First-principles data

Within GGA-PBE, a neutral Zr monovacancy (VZr) in cubic ZrC (32-atom cell) is found to have an average nearest-neighbor outward relaxation at the defect site of 0.106 Å and a greatest distance moved by any host atom of 0.106 Å.
a Pd3Fe(100) slab [Pmmn, #59] (4.4 Å film) was studied in MEAM (force field), where its surface energy γ equals 1.7 J/m2.